Computed values

compound; space group; case; theory; result
double perovskite Sr2CoNbO6; #225; at 300 K; r2SCAN+U; "cubic forces at classical thermal displacements percent of harmonic 13; four phonon percent of heat carrying phonons scattering 19; tunnelling percent of conductivity 7"
BiGaSeO6; #163; at 300 K; DFT (r2SCAN); "cubic forces at classical thermal displacements percent of harmonic 12; four phonon percent of heat carrying phonons scattering 8; tunnelling percent of conductivity 9"
inverse spinel MgIn2O4; #74; -; DFT (r2SCAN); "vibrational free energy (50 K) 64 meV/atom; vibrational free energy (100 K) 62 meV/atom; vibrational free energy (200 K) 54 meV/atom; vibrational free energy (298 K) 38 meV/atom; vibrational free energy (600 K) -48 meV/atom; vibrational free energy (1000 K) -218 meV/atom"
magnesium aluminum selenide MgAl2Se4; #121; at 300 K; r2SCAN+rVV10; "lattice thermal conductivity 12 W/(m K); isotopically pure lattice thermal conductivity 13 W/(m K); lattice thermal conductivity in 100 nm grains 6.8 W/(m K); lattice thermal diffusivity 8.2 mm²/s; isochoric heat capacity 1.50 MJ/(m³ K); heat capacity weighted anharmonic linewidth percent of frequency 0.69"